{"formula": "RbAs2Se4", "sg": "P-1", "xc": "r2SCAN+rVV10 shifted to the HSE06 gap", "refractive index at 589 nm for light polarized at 25° to b": 2.96, "n(589 nm) at 38° from c": 4.03, "refractive index for 589 nm light polarised at an angle of 25° to the a-axis": 4.44}
{"formula": "Ba8Y4CuW3O24", "sg": "I4/mmm", "xc": "r2SCAN shifted to the HSE06 gap", "ordinary refractive index at 589 nm": 2.10, "refractive index at 589 nm for light polarized along c": 2.06}
{"formula": "ScHBrCl", "sg": "P-6m2", "xc": "r2SCAN+rVV10 shifted to the HSE06 gap", "ordinary refractive index at 589 nm": 2.33, "refractive index at 589 nm for light polarized along c": 2.16}
{"formula": "C6H6N4Ni", "sg": "Pbcn", "xc": "r2SCAN+rVV10 shifted to the HSE06 gap", "a-axis refractive index at 589 nm": 1.78, "refractive index along the b axis at 589 nm": 1.83, "refractive index at 589 nm for light polarized along c": 1.76}
{"formula": "K3MoO(SH)S3", "sg": "Pmn21", "xc": "r2SCAN+rVV10 shifted to the HSE06 gap", "a-axis refractive index at 589 nm": 2.30, "refractive index along the b axis at 589 nm": 2.28, "refractive index at 589 nm for light polarized along c": 2.07}
{"formula": "HgPtTeO6", "sg": "P-31c", "xc": "r2SCAN shifted to the HSE06 gap", "ordinary refractive index at 589 nm": 2.50, "refractive index at 589 nm for light polarized along c": 2.28}
{"formula": "Tl3SmHo2S6", "sg": "C2/m", "xc": "r2SCAN+rVV10 shifted to the HSE06 gap", "a-axis refractive index at 589 nm": 2.75, "refractive index along the b axis at 589 nm": 2.75, "n(589 nm, E ⊥ ab)": 2.84}
{"formula": "RbMoCl6", "sg": "C2/c", "xc": "r2SCAN+U+rVV10 shifted to the HSE06 gap", "refractive index at 589 nm for light polarized along c": 2.62, "refractive index along the b axis at 589 nm": 2.72, "refractive index along a* (λ = 589 nm)": 3.00}
{"formula": "FrCl5", "sg": "C2/m", "xc": "r2SCAN+rVV10 shifted to the HSE06 gap", "refractive index along the b axis at 589 nm": 1.61, "n(589 nm) at 15° from c": 2.16, "refractive index for 589 nm light polarised at an angle of 51° to the a-axis": 2.59}
{"formula": "CdFeF5", "sg": "C2/c", "xc": "r2SCAN+U shifted to the HSE06 gap", "n(589 nm) at 4° from c": 1.53, "refractive index at 589 nm for light polarized at 4° to b": 1.55, "refractive index along a* (λ = 589 nm)": 1.59}
{"formula": "Rb2NaInI4", "sg": "P2/m", "xc": "r2SCAN+rVV10 shifted to the HSE06 gap", "refractive index at 589 nm nearly normal to the bc plane": 1.99, "refractive index along the b axis at 589 nm": 2.01, "n(589 nm) at 9° from c": 2.03}
{"formula": "Cs3SnPSe7", "sg": "P-1", "xc": "r2SCAN+rVV10 shifted to the HSE06 gap", "refractive index for 589 nm light polarised at an angle of 4° to the a-axis": 2.32, "n(589 nm) at 43° from c": 2.38, "n(589 nm) at 47° from c": 2.61}
{"formula": "BaAgAuGeS4", "sg": "C2", "xc": "r2SCAN+rVV10 shifted to the HSE06 gap", "refractive index along the b axis at 589 nm": 2.56, "refractive index at 589 nm nearly normal to the bc plane": 2.70, "n(589 nm) at 5° from c": 2.76}
{"formula": "C8H9F8N4NiSb", "sg": "P4/nmm", "xc": "r2SCAN+rVV10 shifted to the HSE06 gap", "ordinary refractive index at 589 nm": 1.67, "refractive index at 589 nm for light polarized along c": 1.76}
{"formula": "C7H2Cl3N", "sg": "P21/c", "xc": "r2SCAN+rVV10 shifted to the HSE06 gap", "refractive index for 589 nm light polarised at an angle of 45° to the a-axis": 1.55, "refractive index along the b axis at 589 nm": 1.96, "n(589 nm) at 37° from c": 2.18}
{"formula": "SrFe2O4", "sg": "P21/m", "xc": "r2SCAN+U shifted to the HSE06 gap", "n(589 nm, E ⊥ ab)": 2.11, "a-axis refractive index at 589 nm": 2.20, "refractive index along the b axis at 589 nm": 2.24}
{"formula": "TlMgRuF6", "sg": "Cm", "xc": "r2SCAN shifted to the HSE06 gap", "refractive index along a* (λ = 589 nm)": 1.62, "refractive index along the b axis at 589 nm": 1.65, "refractive index at 589 nm for light polarized along c": 1.84}
{"formula": "Pd(SO4)2", "sg": "C2/m", "xc": "r2SCAN+rVV10 shifted to the HSE06 gap", "refractive index along the b axis at 589 nm": 1.74, "refractive index for 589 nm light polarised at an angle of 30° to the a-axis": 2.43, "n(589 nm) at 41° from c": 2.65}
{"formula": "LiPb2B5O10", "sg": "P21/m", "xc": "r2SCAN shifted to the HSE06 gap + spin-orbit coupling", "n(589 nm) at 43° from c": 1.87, "refractive index for 589 nm light polarised at an angle of 25° to the a-axis": 1.88, "refractive index along the b axis at 589 nm": 1.91}
{"formula": "AgCoS2", "sg": "R3m", "xc": "r2SCAN shifted to the HSE06 gap", "ordinary refractive index at 589 nm": 4.63, "refractive index at 589 nm for light polarized along c": 5.06}
{"formula": "KCaIBr2", "sg": "Cmcm", "xc": "r2SCAN+rVV10 shifted to the HSE06 gap", "a-axis refractive index at 589 nm": 1.82, "refractive index along the b axis at 589 nm": 1.82, "refractive index at 589 nm for light polarized along c": 1.85}
{"formula": "K2Mg(H2P2O7)2·2H2O", "sg": "P-1", "xc": "r2SCAN shifted to the HSE06 gap", "refractive index for 589 nm light polarised at an angle of 46° to the a-axis": 1.49, "refractive index at 589 nm for light polarized at 50° to b": 1.51, "n(589 nm) at 25° from c": 1.54}
{"formula": "SiCCl3F3", "sg": "C2/m", "xc": "r2SCAN+rVV10 shifted to the HSE06 gap", "refractive index at 589 nm nearly normal to the bc plane": 1.53, "refractive index along the b axis at 589 nm": 1.61, "n(589 nm) at 10° from c": 1.61}
{"formula": "C15H13Br2ClN2O3", "sg": "P-1", "xc": "r2SCAN+rVV10 shifted to the HSE06 gap", "refractive index at 589 nm for light polarized at 45° to b": 1.56, "refractive index for 589 nm light polarised at an angle of 38° to the a-axis": 2.01, "n(589 nm) at 42° from c": 2.24}